rev-vdW-DF2//r2SCAN+rVV10 gives the reaction O-ZnMe* + NH3 → O-Zn(NH2)* + CH4 (co-reactant's ligand exchange; following O-H* + ZnMe2 → O-ZnMe* + CH4; the grafted Zn is bonded to one O of the surface) on α-cristobalite SiO2(101) with a single-silanol density of 4.9 nm⁻² (slab area 1.63 nm² per cell) (remark: not checked against measurements) an adsorption energy E_ads of the reactant (negative = exothermic) of -0.82 eV, a ΔE_rxn (separated reactants → separated products) of -0.26 eV, a reaction energy ΔE at the best site sampled, with reactants and products at infinite separation of -0.55 eV, a relative energy of the adsorbed product state before desorption (separated reactants = 0) of -0.33 eV and a desorption energy of the gas-phase product of 0.07 eV. HSE06-D3(BJ)//r2SCAN+rVV10 predicts that the etch step (*Ge)2(*GeH)Ge• + CF4(g) → (*Ge)2(*GeH)GeF + CF3(g) (the dangling bond taking F from CF4) on Ge(100)-2×1 with the dangling bond of every dimer atom saturated by one H (supercell cross-section 1.28 nm²) (remark: not checked against measurements) has an adsorption energy E_ads before reaction (negative = exothermic) of -0.16 eV, a ΔE (separated reactants → separated products) of 0.77 eV, a relative energy of the adsorbed product state (separated reactants = 0) of 0.63 eV and a desorption energy of the gas-phase product of 0.14 eV. rev-vdW-DF2//r2SCAN+rVV10 gives the etch step (*N)2HfF2 + HF(g) → (*N)HfF3 + *NH (HF breaking the Hf-N back bond; once the site has reacted with 1 HF; Hf in place of the reacting Si atom; the site also has a dative bond to *NH; the site also has a dative bond to *NH2) on NH2/NH-terminated β-Si3N4(0001) (6.0 NH2/nm², 6.0 NH/nm²) (supercell cross-section 1.50 nm²) (remark: not checked against measurements) an adsorption energy E_ads before reaction (negative = exothermic) of -0.79 eV. HSE06-D3(BJ)//r2SCAN+rVV10 gives the reaction GeH3C4H9(g) → GeH2C4H9* + H* (dissociative adsorption) at neighbouring atoms of two dimers in one row (bare Si and bare Si) on otherwise H-covered Si(001)-2×1 (2.36 nm² cell) (remark: not checked against measurements) an E_ads before reaction (negative = bound) of -0.72 eV and a ΔE_rxn from the separated reactants to the product of -2.96 eV.